DFT results

According to r2SCAN+rVV10, W(NtBu)2(NMe2)2 adsorbed on amorphous Al2O3 with 7.2 F per nm² (coverage 0.45 per nm², intact) (remark: one small patch, and a learned potential made the glass; the surface is metastable, as it has a lower form) has a net charge of the adsorbed species by Bader partitioning of 0.11 e and an E_vac(after adsorption) − E_vac(before adsorption) of -1.57 eV. At the r2SCAN level, an O atom (bonded to 1 In, 1 Ga and 2 Zn; 2.98 Å from the defect) at an O vacancy with one H 2.5 Å away (charge -1; as H on metal; the missing O was bonded to 1 Ga and 2 Zn; the metals nearest to the vacant site are Zn at 1.3 Å, Ga at 1.7 Å, Ga at 2.8 Å, Zn at 2.9 Å and Zn at 3.4 Å) in a-In–Ga–Zn–O with cation ratio In:Ga:Zn = 1:3:6 (remark: such values missed their lab check; a learned potential made the glass; metals trap two of the electrons, and in HSE06 such forms are almost never as stable as charge +1) shows a ¹⁷O quadrupole coupling constant (C_Q) of 1.71 MHz and an EFG tensor asymmetry of 0.78. According to r2SCAN+rVV10, the etch step (*Si)GeF3 + HF(g) → *SiH + GeF4(g) (HF breaking the last Ge-Si back bond; once the site has reacted with 2 F2) on Si0.5Ge0.5(100)-2×1 with one F saturating the dangling bond of each dimer atom (at the Ge that starts bonded to F at 1.70, F at 1.76, F at 1.76, F at 2.27 and Si at 2.37 Å, whose 2.37 Å bond breaks, 1.22 nm² cell) (remark: its k-points omit Γ, so the gap may be too wide; one random arrangement of the alloy) has an energy of the highest occupied state of the initial slab, referenced to vacuum of -7.29 eV and a slab conduction band minimum (CBM) including surface states, relative to vacuum, before reaction of -5.63 eV. According to rev-vdW-DF2//r2SCAN+rVV10, the etch step (*Ge)(*GeF)2GeF + HF(g) → (*GeF)2GeF2 + *GeH (HF breaking the Ge-Ge back bond) on fluorine-terminated germanium (110) with one Ge-F bond per top-layer atom (1.36 nm² cell) (remark: r2SCAN+rVV10 missed its lab check on barriers) has a forward barrier from the adsorbed state of 0.99 eV, a ΔETS vs. isolated reactants of 0.69 eV, a back-reaction barrier of 0.71 eV and an effective barrier (largest energy rise from an earlier to a later state along the pathway) of 0.99 eV.